According to GAM, monoclinic zirconium molybdenum tin sulfide (ZrMoSn2S8) (C2/m, No. 12) (under uniaxial strain of +2.4% in the [100] direction, other dimensions fixed) has a theoretical bandgap of 0.00 eV.
According to TASK, monoclinic cesium aluminum sulfide (CsAlS2) (C2/c, No. 15) has a hole effective mass (harmonic mean over directions) of 2.149 m_e.